DFT-LDA run on VZrN2 (P4/mmm), using the ZrNbN2 cell parameters (remark: doubtful) finished: total magnetic moment per atom = 0.14 μB per atom
r2SCAN meta-GGA run on NiCoAgF6 (P4_2nm) finished: total magnetic moment per atom = 0.00 μB per atom
rVV10 run on NiCu2Se3 (P-6m2), 3 GPa (remark: doubtful) finished: total magnetic moment per atom = 0.09 μB per atom
DFT (PBE) run on MgMn5S3Se3 (P3m1), on the lattice of MgCd5S3Se3 finished: total magnetic moment per atom = 2.08 μB per atom